[r2SCAN+rVV10] KGdSe₂ (space group R3̄m, No. 166): conduction-band effective mass = 0.71 m₀
[r2SCAN] Ca₂MgRhO₆ (space group P2₁/c, No. 14): electron effective mass for density of states calculations = 2.1 m₀, effective density of states in the conduction band at 300 K = 7.8e+19 per cm³, energy separation to the next conduction band of the same spin = 0.29 eV, hole eff. mass = 3.4 m₀, hole DOS mass mdh = 3.0 m₀, effective density of states for holes at T = 300 K = 1.3e+20 per cm³
[r2SCAN] TiCr₃Ga₂C₂ (space group P3m1, No. 156): Ti 3d orbital occupancy per atom = 2.8, normalized first moment of the occupied Ti 3d projected density of states about EF = -2.61 eV, Cr 3d orbital occupancy per atom = 5.0, normalized first moment of the occupied Cr 3d projected density of states about EF = -2.58 eV, Ga 4s orbital occupancy per atom = 1.2, normalized first moment of the occupied Ga 4s projected density of states about EF = -6.31 eV
[r2SCAN+rVV10] CsKSiSe₂S (space group C2/m, No. 12): mean atoms-in-molecules (AIM) basin volume for Cs = 38.8 Å^3, mean atoms-in-molecules (AIM) basin volume for K = 22.9 Å^3, mean atoms-in-molecules (AIM) basin volume for Si = 7.4 Å^3, mean atoms-in-molecules (AIM) basin volume for Se = 44.1 Å^3, mean atoms-in-molecules (AIM) basin volume for S = 34.9 Å^3
[r2SCAN] CaYPd₄Ga₂ (space group P6̄m2, No. 187): E_form = -0.8 eV atom⁻¹
[r2SCAN + SOC] Li₄NiTiO₆ (space group C2, No. 5): spin-orbit-induced spin splitting in the valence band = 31 meV, spin-splitting energy ΔE (CB) = 2 meV
[r2SCAN] Sc₄AsS₃ (space group Cmmm, No. 65): ε′(633 nm) = -0.56, imaginary part of the dielectric constant at a wavelength of 633 nm = 2.4
[r2SCAN] Y₂In₅Ge (space group Pmmm, No. 47): reflectivity for light of wavelength 450 nm = 71 %, reflectivity for light of wavelength 550 nm = 71 %, reflectivity for light of wavelength 633 nm = 70 %, reflectivity for light of wavelength 650 nm = 69 %
[r2SCAN] RuZn₃ (space group I4/mmm, No. 139): bulk elastic modulus = 152 GPa
[r2SCAN] Ti10BSb6 (space group P-31m): mean ε2 over 800–2500 nm (interband only, no Drude term) = 36
[r2SCAN] Ruddlesden–Popper Li₂SrNb₂O₇ (space group Cmcm, No. 63): magnitude of e²qQ/h at the Sr site = 21.5 MHz, highest-frequency Sr NQR line = 3.49 MHz, zz component of the Nb electric-field-gradient tensor in its principal axis system = -5.85 ×10²¹ V/m², electric field gradient asymmetry η at the niobium nucleus = 0.13, magnitude of e²qQ/h at the Nb site = 45.3 MHz, highest-frequency Nb NQR line = 7.53 MHz
[r2SCAN] La₂Ni₅Pt₅ (space group Pmmm, No. 47): Ni-projected spin moment magnitude from a calculation with spin-orbit coupling = 0.66 μB, Pt-projected spin moment magnitude from a calculation with spin-orbit coupling = 0.13 μB, spin contribution to the total magnetic moment with SOC = 3.36 μB per formula unit
[r2SCAN+rVV10] Cs₃Rb₃Te₂Se₄ (space group P6̄2m, No. 189): magnitude of e²qQ/h at the Rb site = 5.54 MHz, highest-frequency Rb NQR line = 3.03 MHz, zz component of the Te electric-field-gradient tensor in its principal axis system = 86.0 ×10²¹ V/m², electric field gradient asymmetry η at the tellurium nucleus = 0.00, zz component of the Se electric-field-gradient tensor in its principal axis system = 62.1 ×10²¹ V/m², electric field gradient asymmetry η at the selenium nucleus = 0.00
[r2SCAN+rVV10] RbTlHfS₃ (space group P2₁/m, No. 11): valence-band hole effective mass at an angle of 4° to a = 0.26 m₀, hole mass along the b-axis = 2.7 m₀, hole effective mass at 4° from the normal to the ab plane = 6.0 m₀
[r2SCAN] PtAg4 (space group R-3m): L* = 87, CIELAB a* (+ red, − green) = 3, colour coordinate b* = 9, CIELAB chroma C* = 10
[r2SCAN] KNbSi2O7 (space group P4bm): K 3p orbital occupancy per atom = 6.0, mean energy of the filled potassium 3p states measured from the valence band edge = -11.09 eV, Nb 4d orbital occupancy per atom = 2.5, mean energy of the filled niobium 4d states measured from the valence band edge = -3.45 eV, Si 3p orbital occupancy per atom = 0.9, mean energy of the filled silicon 3p states measured from the valence band edge = -4.48 eV